First-principles data

Ti in the core of the Σ13 (431)[-111] STGB in FCC Cu (substituting for Cu, 3.07 solute atoms per nm²) was studied in r²SCAN, where its shortest titanium-copper distance equals 2.56 Å, its Bader partial charge on the Ti solute equals 1.43 e and its GB expansion along the plane normal, referenced to the clean GB equals 0.07 Å.
Within r²SCAN, the (101) symmetric tilt grain boundary about the [010] axis in θ-CuAl2, with Ti replacing Al (1.08 solute atoms per nm²) (remark: a lower structure of the clean boundary exists) is found to have a shortest titanium-copper distance of 2.72 Å, a shortest titanium-aluminum distance of 2.78 Å and a GB expansion along the plane normal, referenced to the clean GB of 0.01 Å.